Calculated properties

clean Cu$_2$O(111), surface Cu atom (bonded to 2 H and O, and to C of the adsorbate; 0.7 Å below the adsorbate-free surface's top heavy atom) beside reacted AlEt3 (split into C4H10Al (on Cu and O) and C2H5O (with O from the slab, with no bond to the surface)), 0.81 nm⁻² coverage | r²SCAN+rVV10 (remark: another termination may be more stable; the surface is metastable, as it has a lower form; other products may be lower) | shortest bond length Cu-H 1.79 Å | longest bond length Cu-H 1.93 Å | bond length Cu-O 1.86 Å | bond length Cu-C (to the adsorbate) 2.22 Å